r2SCAN+rVV10 predicts that TiO2(101) [I41/amd] on top of trigonal SiO2(10-10) has a minimum atom–atom distance between film and substrate of 1.63 Å.
r2SCAN+rVV10 predicts that P63/mmc Hf2S(10-10) on P3121 Te(10-10), fit 2 has a minimum atom–atom distance between film and substrate of 2.72 Å and an interface dipole of -0.615 eV.
r2SCAN+rVV10 gives P63/mmc Zr2InN(0001) on P6/mmm Li3N(11-20) a minimum atom–atom distance between film and substrate of 2.15 Å and an interface dipole of 3.67 eV.
r2SCAN+rVV10 gives Nd(0001) on top of CaZn2As2(0001) a minimum atom–atom distance between film and substrate of 2.84 Å and an interface dipole of -0.686 eV.
r2SCAN+rVV10 gives tetragonal PbTiO3(100) on top of ZnAl2O4(100) a minimum atom–atom distance between film and substrate of 1.84 Å and an interface dipole of -1.63 eV.
r2SCAN+rVV10 predicts that Ag(110) on top of ZrS3(001) has a minimum atom–atom distance between film and substrate of 2.58 Å and an interface dipole of -0.714 eV.
r2SCAN+rVV10 predicts that P63/mmc AuSn(10-10) on P4/nmm CaHI(001) has a minimum atom–atom distance between film and substrate of 3.42 Å and an interface dipole of 0.287 eV.
r2SCAN+rVV10 gives PdHg(110) on top of AlAs(110) a minimum atom–atom distance between film and substrate of 2.46 Å and an interface dipole of -0.285 eV.
r2SCAN+rVV10 predicts that hexagonal Co(0001) on top of MgBr2(0001) has a minimum atom–atom distance between film and substrate of 2.93 Å and an interface dipole of 1.38 eV.
r2SCAN+rVV10 gives ZnSe(110) on top of Si(100), fit 2 a minimum atom–atom distance between film and substrate of 2.30 Å.
r2SCAN+rVV10 predicts that Fm-3m Al(110) on F-43m NdPdBi(110) has a minimum atom–atom distance between film and substrate of 2.53 Å and an interface dipole of 0.493 eV.
r2SCAN+rVV10 gives Pnma Ni2Si(001) on F-43m SiC(110) a minimum atom–atom distance between film and substrate of 1.89 Å and an interface dipole of -0.719 eV.
r2SCAN+rVV10 gives PtGeSe(010) on top of InP(100) a minimum atom–atom distance between film and substrate of 2.78 Å.
r2SCAN+rVV10 gives Cu(100) on top of XeIF7(001) a minimum atom–atom distance between film and substrate of 1.92 Å and an interface dipole of -2.27 eV.
r2SCAN+rVV10 gives bcc W(110) on top of ferroelectric orthorhombic HfO2(100), fit 2 a minimum atom–atom distance between film and substrate of 2.01 Å and an interface dipole of 0.304 eV.
r2SCAN+rVV10 predicts that Fm-3m Cu(110) on P-6m2 InSe(0001), fit 2 has a minimum atom–atom distance between film and substrate of 2.37 Å and an interface dipole of 0.215 eV.
r2SCAN+rVV10 gives YPd3(100) on top of NiO(100) a minimum atom–atom distance between film and substrate of 2.26 Å and an interface dipole of -0.129 eV.
r2SCAN+rVV10 predicts that Ti(0001) on top of KGa3(110) has a minimum atom–atom distance between film and substrate of 2.65 Å and an interface dipole of 1.71 eV.
r2SCAN+rVV10 predicts that Ni2Si(100) on top of CaF2(111) has a minimum atom–atom distance between film and substrate of 1.99 Å and an interface dipole of 1.40 eV.
r2SCAN+rVV10 predicts that AlSb(110) on top of InP(100), fit 2 has a minimum atom–atom distance between film and substrate of 2.29 Å.
r2SCAN+rVV10 gives Mo(111) on top of Dy2O2Te(103) a minimum atom–atom distance between film and substrate of 2.00 Å and an interface dipole of 0.823 eV.
r2SCAN+rVV10 predicts that TiN(100) on top of InP(100) has a minimum atom–atom distance between film and substrate of 2.33 Å and an interface dipole of -1.13 eV.
r2SCAN+rVV10 gives P63/mcm Ta5N6(0001) on F-43m GaSb(111)A a minimum atom–atom distance between film and substrate of 2.81 Å and an interface dipole of 0.122 eV.
r2SCAN+rVV10 gives C2/m CuAl(10-1) on R-3c IrF3(0001) a minimum atom–atom distance between film and substrate of 1.73 Å and an interface dipole of -1.23 eV.
r2SCAN+rVV10 predicts that CoS2(100) on top of AlGaAs2(001) [zincblende (100)] has a minimum atom–atom distance between film and substrate of 2.49 Å and an interface dipole of 0.174 eV.
r2SCAN+rVV10 predicts that Na(111) on top of LiNbO2(0001) has a minimum atom–atom distance between film and substrate of 2.31 Å and an interface dipole of 1.78 eV.
r2SCAN+rVV10 predicts that Al(111) on top of BaCu2Se2(001) has a minimum atom–atom distance between film and substrate of 2.38 Å and an interface dipole of -1.10 eV.
r2SCAN+rVV10 gives ThSe(100) on top of cubic CdS(110), fit 2 a minimum atom–atom distance between film and substrate of 2.72 Å and an interface dipole of -2.14 eV.
r2SCAN+rVV10 gives Fm-3m Rh(100) on I-42d AgGaS2(101) a minimum atom–atom distance between film and substrate of 2.24 Å and an interface dipole of -0.0620 eV.
r2SCAN+rVV10 gives Sn(110) on top of KInTe2(110), fit 2 a minimum atom–atom distance between film and substrate of 3.43 Å and an interface dipole of 1.40 eV.
r2SCAN+rVV10 predicts that P63/mmc WB2(0001) on Pna21 MgSiN2(120), fit 2 has a minimum atom–atom distance between film and substrate of 1.98 Å and an interface dipole of 1.17 eV.
r2SCAN+rVV10 predicts that I4/mmm In(110) on Fd-3m LaNi2(100), fit 3 has a minimum atom–atom distance between film and substrate of 2.55 Å and a Φ(In) − Φ(LaNi2) of 1.12 eV.